First-principles data

Q: What does CCSD(T) with measured sublimation enthalpies and rev-vdW-DF2's formation energy of the solid give for the reaction Ni(Me-amd)2(g) + 4 AlH3(N(CH3)3)(g) → NiAl3(s) + AlH2(Me-amd)(g) + CH3NC(CH3)NCH2(g) + 4 N(CH3)3(g) + 11/2 H2(g) (Me-amd: N,N'-dimethylacetamidinate)?
A: The Δ_rH(298 K) is -1.29 eV.

Task: estimate the ωB97M-V with measured sublimation enthalpies result for the reaction 1/3 Al(CH3)3(g) + 1/3 [CuCl]3(g) → Cu(s) + 1/3 AlCl3(g) + CH3(g) (remark: this method missed its lab check).
Answer: Δ_rH(298 K) 0.66 eV

Task: estimate the ωB97M-V with measured sublimation enthalpies result for the reaction NiCp2(g) + 5/16 (CH3)3CNH2(g) → Ni(s) + 35/16 CpH(g) + 5/16 HCN(g) (remark: this method missed its lab check).
Answer: Δ_rH(298 K) 0.37 eV

Task: estimate the ωB97M-V with measured sublimation enthalpies and rev-vdW-DF2's formation energy of the solid result for the reaction Ti(N(CH3)2)3Cp(g) + 2 SiH3CH3(g) → TiSi2(s) + CpH(g) + HN(CH3)2(g) + 2 CH3NCH2(g) + 2 H2(g) + 2 CH4(g) (remark: this method missed its lab check).
Answer: Δ_rH(298 K) 1.39 eV

Q: What does ωB97M(2) with measured sublimation enthalpies and rev-vdW-DF2's formation energy of the solid give for the reaction Mo((CH3)3CN)2(N(CH3)2)2(g) + 2 SiH4(g) → MoSi2(s) + 2 (CH3)3CNH2(g) + 2 CH3NCH2(g) + 3 H2(g) (remark: the same calculation in ωB97M-V missed its lab check)?
A: The Δ_rH(298 K) is -1.53 eV.

Q: What does CCSD(T) with measured sublimation enthalpies give for the reaction Ir(acac)(CO)2(g) + B2H6(g) → Ir(s) + 3/2 C2H4(g) + 4 CO(g) + 1/2 H2(g) + 2 BH3(g) (acac: acetylacetonate)?
A: The Δ_rH(298 K) is 4.87 eV.

Task: estimate the ωB97M(2) with measured sublimation enthalpies result for the reaction Ru(CH2CHCH2)2(cod)(g) + 4 chd(g) → Ru(s) + 4 cyclo[CH2CH2CH2CH2CHCH](g) + 7/3 C6H6(g) (chd: 1,3-cyclohexadiene, cod: 1,5-cyclooctadiene) (remark: the same calculation in ωB97M-V missed its lab check).
Answer: Δ_rH(298 K) -4.67 eV

Q: What does ωB97M(2) with measured sublimation enthalpies and rev-vdW-DF2's formation energy of the solid give for the reaction ScCl3(g) + 7 SiHCl3(g) → ScSi(s) + 6 SiCl4(g) + 7/2 H2(g) (remark: the same calculation in ωB97M-V missed its lab check)?
A: The Δ_rH(298 K) is 0.10 eV.

Task: estimate the ωB97M-V with measured sublimation enthalpies and rev-vdW-DF2's formation energy of the solid result for the reaction Cu(hfac)2(g) + [Al(N(CH3)2)3]2(g) + 13/2 H2(g) → CuAl(s) + Al(N(CH3)2)2(hfac)(g) + 4 CH3NCH2(g) + CH3CCH(g) + C2H4(g) + 2 H2O(g) + 6 HF(g) (hfac: hexafluoroacetylacetonate) (remark: this method missed its lab check).
Answer: Δ_rH(298 K) 2.15 eV

Task: estimate the ωB97M(2) with measured sublimation enthalpies result for the reaction WH2Cp2(g) → W(s) + 5/3 CHCCHCHCCH(g) + 8/3 H2(g) (remark: the same calculation in ωB97M-V missed its lab check).
Answer: Δ_rH(298 K) 7.13 eV

Task: estimate the ωB97M-V with measured sublimation enthalpies result for the reaction Pt(acac)2(g) + 6 N2H4(g) → Pt(s) + 6 HCN(g) + 4 CO(g) + 7 H2(g) + 6 NH3(g) (acac: acetylacetonate) (remark: this method missed its lab check).
Answer: Δ_rH(298 K) 2.00 eV

Q: What does ωB97M-V with measured sublimation enthalpies and rev-vdW-DF2's formation energy of the solid give for 5 Ti(N(CH3)2)4(g) + 6 SiH3Cl(g) → Ti5Si3(s) + 3 SiH2Cl2(g) + 20 CH3NCH2(g) + 16 H2(g) (remark: this method missed its lab check)?
A: The Δ_rH(298 K) is 19.78 eV.

Q: What does ωB97M(2) with measured sublimation enthalpies and rev-vdW-DF2's formation energy of the solid give for the reaction Ti(N(CH3)2)3Cp(g) + [AlCl3]2(g) + 3 H2(g) → TiAl(s) + AlCp(g) + 3/2 HN(CH3)2(g) + 3/2 CH3NCH2(g) + 6 HCl(g) (remark: the same calculation in ωB97M-V missed its lab check)?
A: The Δ_rH(298 K) is 11.10 eV.

Q: What does CCSD(T) with measured sublimation enthalpies and rev-vdW-DF2's formation energy of the solid give for the reaction 3 Al(CH3)3(g) + 1/2 [ScCl3]2(g) → Al3Sc(s) + 3 C2H6(g) + 3 CH3Cl(g)?
A: The Δ_rH(298 K) is 2.93 eV.

Task: estimate the ωB97M-V with measured sublimation enthalpies and rev-vdW-DF2's formation energy of the solid result for the reaction TiBr4(g) + 3 SiH3N(CH3)2(g) → TiSi(s) + 3 HN(CH3)2(g) + 2 SiBr2(g) + 3 H2(g) (remark: this method missed its lab check).
Answer: Δ_rH(298 K) 2.75 eV

Task: estimate the ωB97M(2) with measured sublimation enthalpies and rev-vdW-DF2's formation energy of the solid result for the reaction CoCp(CO)2(g) + 5/2 SiH2I2(g) → CoSi2(s) + CpH(g) + 1/2 SiI2(g) + 2 CO(g) + 4 HI(g) (remark: the same calculation in ωB97M-V missed its lab check).
Answer: Δ_rH(298 K) 4.53 eV

Task: estimate the ωB97M(2) with measured sublimation enthalpies result for the reaction Rh(MeCp)(chd)(g) + 11/2 O3(g) → Rh(s) + C6H6(g) + 6 CO2(g) + 9/2 H2O(g) (chd: 1,3-cyclohexadiene) (remark: the same calculation in ωB97M-V missed its lab check).
Answer: Δ_rH(298 K) -46.24 eV

Task: estimate the ωB97M(2) with measured sublimation enthalpies and rev-vdW-DF2's formation energy of the solid result for the reaction NiCp(NO)(g) + 2 AlI3(g) + 4 H2(g) → NiAl(s) + AlCp(g) + 1/2 N2(g) + H2O(g) + 6 HI(g) (remark: the same calculation in ωB97M-V missed its lab check).
Answer: Δ_rH(298 K) 2.86 eV

Task: estimate the CCSD(T) with measured sublimation enthalpies and rev-vdW-DF2's formation energy of the solid result for the reaction 5 MoOCl4(g) + 26 SiH2I2(g) → Mo5Si3(s) + 5 SiCl4(g) + 13 SiI4(g) + 5 SiO(g) + 26 H2(g).
Answer: Δ_rH(298 K) -17.38 eV

Task: estimate the ωB97M(2) with measured sublimation enthalpies result for the reaction Mo(PhMe)2(g) + 20 CH3CH(CH3)OH(g) → Mo(s) + 20 CH3C(CH3)O(g) + 14 CH4(g) (remark: the same calculation in ωB97M-V missed its lab check).
Answer: Δ_rH(298 K) -1.41 eV

Q: What does ωB97M-V with measured sublimation enthalpies and rev-vdW-DF2's formation energy of the solid give for the reaction 9 Cu(P(CH3)3)(acac)(g) + 13 Al(CH3)3(g) → Cu9Al4(s) + 9 Al(acac)(CH3)2(g) + 9 P(CH3)3(g) + 21 CH3(g) (acac: acetylacetonate) (remark: this method missed its lab check)?
A: The Δ_rH(298 K) is 12.59 eV.

Q: What does ωB97M-V with measured sublimation enthalpies and rev-vdW-DF2's formation energy of the solid give for the reaction 2 Ni(PF3)4(g) + 27 Al(CH3)3(g) + 57/2 H2(g) → Ni2Al3(s) + 24 Al(CH3)2F(g) + 33 CH4(g) + 8 PH3(g) (remark: this method missed its lab check)?
A: The Δ_rH(298 K) is -42.52 eV.

Q: What does ωB97M-V with measured sublimation enthalpies give for the reaction Zn(C2H5)2(g) + 1/2 [CoCl2]2(g) → Co(s) + ZnCl2(g) + C2H4(g) + C2H6(g) (remark: this method missed its lab check)?
A: The Δ_rH(298 K) is -1.90 eV.

Q: What does ωB97M-V with measured sublimation enthalpies and rev-vdW-DF2's formation energy of the solid give for the reaction Ni(dmap)2(g) + Si2H6(g) → NiSi2(s) + Hdmap(g) + CH3N(CH3)CH2C(CH3)O(g) + 3 H2(g) (Hdmap: 1-dimethylamino-2-propanol, dmap: 1-dimethylamino-2-propoxide) (remark: this method missed its lab check)?
A: The Δ_rH(298 K) is -1.64 eV.